DFT results

rhombohedral Cu2Cr3SbS8 in R-3m; PBEsol+DMFT; maximum dynamically screened moment of a d shell in the paramagnetic state 2.972 Bohr magnetons; largest unscreened (instantaneous) d-shell local moment 3.227 Bohr magnetons